First-principles data

CoPt2Rh6 (#12), (100)-oriented surface, 21.6 Å thick layer; r2SCAN+rVV10; density of states within about 0.2 eV of the Fermi energy 1.264 states/eV per atom; spin polarisation near the Fermi level 2.04 %; maximum spin magnetic moment on a single atom 2.351 μ_B
CoMnZn2 (#139), (100)-oriented surface, 7.3 Å thick layer; DFT-LDA; density of states within about 0.2 eV of the Fermi energy 0.530 states/eV per atom; spin polarisation near the Fermi level -31.15 %; maximum spin magnetic moment on a single atom 3.746 μ_B
Ge6MgRh4 (#121), (001)-oriented surface, 13.6 Å thick layer; DFT (PBEsol); density of states within about 0.2 eV of the Fermi energy 0.350 states/eV per atom
Ba6Au2Al (Fmmm); DFT-LDA; density of states within about 0.2 eV of the Fermi energy 0.928 states/eV per atom
Ag4Au5Zn (#123), (110)-oriented surface, 8.1 Å thick layer; hybrid DFT (HSE06) (remark: doubtful); density of states within about 0.2 eV of the Fermi energy 0.216 states/eV per atom
TaPdNiTe3 (P21/m), sheet, 1 layer; N12; density of states within about 0.2 eV of the Fermi energy 0.347 states/eV per atom
AuPt2Ru (#166), (11-20)-oriented surface, 8.3 Å thick layer; SOGGA; density of states within about 0.2 eV of the Fermi energy 1.456 states/eV per atom
FeO2Pt (#166), (11-20)-oriented surface, 4.2 Å thick layer; DFT (PBEsol); density of states within about 0.2 eV of the Fermi energy 0.623 states/eV per atom; spin polarisation near the Fermi level 12.98 %; maximum spin magnetic moment on a single atom 2.916 μ_B
Ta2Zr (#194), (10-10)-oriented surface, 14.4 Å thick layer; r2SCAN+D3(BJ); density of states within about 0.2 eV of the Fermi energy 1.348 states/eV per atom
HfP3Y2 (#139), (001)-oriented surface, 16.3 Å thick layer; r2SCAN+SOC; density of states within about 0.2 eV of the Fermi energy 0.283 states/eV per atom
HgGeSe (P3m1); WC; density of states within about 0.2 eV of the Fermi energy 0.244 states/eV per atom; mean magnitude of the group velocity on the Fermi surface 7.713 10⁵ m/s
Pt4SSe4Te3 (#6), 2D sheet, layer count 2; DFT (r2SCAN); density of states within about 0.2 eV of the Fermi energy 0.231 states/eV per atom
FePdRh (#129), (110)-oriented surface, 3.8 Å thick layer; DFT (PBEsol) (remark: doubtful); density of states within about 0.2 eV of the Fermi energy 1.514 states/eV per atom
VW5Mo6 (Immm), (001) surface, 6.6 Å film; DFT (r2SCAN); density of states within about 0.2 eV of the Fermi energy 0.863 states/eV per atom
ScAlGe (P4/nmm), (100) surface, 7.7 Å film; DFT-LDA; density of states within about 0.2 eV of the Fermi energy 0.642 states/eV per atom
BaO8RuV2 (#164), (10-10)-oriented surface, 4.8 Å thick layer; DFT (PBEsol); density of states within about 0.2 eV of the Fermi energy 0.628 states/eV per atom; spin polarisation near the Fermi level 86.17 %; maximum spin magnetic moment on a single atom 0.457 μ_B
Ni3Si4Ti2 (#64), (110)-oriented surface, 9.4 Å thick layer; DFT (PBEsol); density of states within about 0.2 eV of the Fermi energy 0.463 states/eV per atom
AuLa (#62), (001)-oriented surface, 11.8 Å thick layer; DFT (PBEsol); density of states within about 0.2 eV of the Fermi energy 1.097 states/eV per atom
BaInSnZn2 (#129), (100)-oriented surface, 7.0 Å thick layer; r2SCAN+SOC; density of states within about 0.2 eV of the Fermi energy 0.459 states/eV per atom
AsHfSbZr (#187), (11-20)-oriented surface, 9.7 Å thick layer; hybrid DFT (HSE06); density of states within about 0.2 eV of the Fermi energy 0.331 states/eV per atom
RhRu4 (#164), (10-10)-oriented surface, 9.3 Å thick layer; DFT (r2SCAN); density of states within about 0.2 eV of the Fermi energy 1.250 states/eV per atom
Hf3Se (Cmcm), (010) surface, 10.2 Å film; AM05; density of states within about 0.2 eV of the Fermi energy 1.037 states/eV per atom
PdNi4, (100) film, about 7 Å thick ({211} on the underlying cubic axes), with Pt for the outermost Ni; WC; density of states within about 0.2 eV of the Fermi energy 1.702 states/eV per atom; spin polarisation near the Fermi level -62.19 %; maximum spin magnetic moment on a single atom 0.813 μ_B
IrRh3 (#139), (100)-oriented surface, 9.5 Å thick layer; DFT-LDA (remark: doubtful); density of states within about 0.2 eV of the Fermi energy 1.442 states/eV per atom
IrScYZn (#216), (110)-oriented surface, 4.7 Å thick layer; DFT (PBEsol); density of states within about 0.2 eV of the Fermi energy 1.064 states/eV per atom
MoW6 (#12), (110)-oriented surface, 8.7 Å thick layer; LDA+SOC; density of states within about 0.2 eV of the Fermi energy 0.790 states/eV per atom
AlCo2Fe2 (#166), (0001)-oriented surface, 4.1 Å thick layer; TASK; density of states within about 0.2 eV of the Fermi energy 0.753 states/eV per atom; spin polarisation near the Fermi level -46.21 %; maximum spin magnetic moment on a single atom 3.195 μ_B
CuSn2 (#62), (001)-oriented surface, 11.7 Å thick layer; HISS+SOC (remark: doubtful); density of states within about 0.2 eV of the Fermi energy 0.406 states/eV per atom
PuOF (plutonium oxyfluoride) (#129), (100)-oriented surface, 7.8 Å thick layer; DFT (PBEsol) (remark: doubtful); density of states within about 0.2 eV of the Fermi energy 1.561 states/eV per atom; spin polarisation near the Fermi level 100 %
Eu2O2S (P-3m1), (11-20) surface, 3.8 Å film; DFT (PBEsol); density of states within about 0.2 eV of the Fermi energy 1.673 states/eV per atom; spin polarisation near the Fermi level 100 %
Al2Au5Zn2 (#12), (110)-oriented surface, 8.2 Å thick layer; DFT (PBEsol); density of states within about 0.2 eV of the Fermi energy 0.324 states/eV per atom
Rh4Ru (#87), (001)-oriented surface, 7.5 Å thick layer; rVV10; density of states within about 0.2 eV of the Fermi energy 1.735 states/eV per atom